At the r2SCAN+rVV10 level, the reaction HfCl4 → HfCl3* + Cl* at a full inhibitor layer of 1,2,4-triazole (bound by triazole → C2H3N3*; 2.7 per nm²), less one molecule per cell, on W(110) (clean surface) (1.48 nm² cell) (remark: an unconfirmed saddle) shows a Bader charge of the reacting W atom at the transition state of 0.18 e, a Bader charge of the reacting Hf atom at the transition state of 2.10 e and a Bader charge of the reacting Cl atom at the transition state of -0.65 e.